DFT results

At the DFT (r2SCAN) level, a (001)-oriented surface of monoclinic VAgOF₄ (P2₁/c) (F-terminated, with O beneath) shows an outward shift δz of outer F atoms with respect to mid-slab of -0.11 Å.
According to r2SCAN+rVV10, the (013) surface of In2SiF6 (Fmmm) (ending in In over F, F and SiF2) has an outward shift δz of outer In atoms with respect to mid-slab of -0.12 Å.
At the DFT (r2SCAN) level, a (130)-oriented surface of orthorhombic Ca₂BiO₆As (Cmc2₁) (CaO-terminated, with O beneath) shows an outward shift δz of outer Ca atoms with respect to mid-slab of -0.34 Å and an outward shift δz of outer O atoms with respect to mid-slab of -0.15 Å.
At the DFT (r2SCAN) level, a (131)-oriented surface of monoclinic Hf₆C₅ (C2/m) (Hf₆C₅-terminated, with Hf₆C₅ beneath) shows an outward shift δz of outer Hf atoms with respect to mid-slab of -0.08 Å and an outward shift δz of outer C atoms with respect to mid-slab of 0.00 Å.